Simulation summary

| formula | symmetry | system | method | remark | result |
|---|---|---|---|---|---|
| Pb2CoTeO6 | C2/m | Ga substituting for Co, 1 in 4 | PBEsol | - | energy of substitution -2.11 eV |
| PdRh3 | I4/mmm | - | TASK | - | mean density of states in a window of roughly ±0.2 eV centred on E_F 1.463 states/eV per atom; mean Fermi speed 3.645 10⁵ m/s |
| CTi2V | P6_3/mmc | (11-20) surface plane, thickness t = 5.9 Å | HSE06 | doubtful: it includes the strain energy of another functional's geometry | surface energy 2.23 J/m2 |
| AuGaMg2Sr | I4mm | (100) surface plane, thickness t = 4.4 Å | HSE06 | doubtful: it includes the strain energy of another functional's geometry | surface energy 0.80 J/m2 |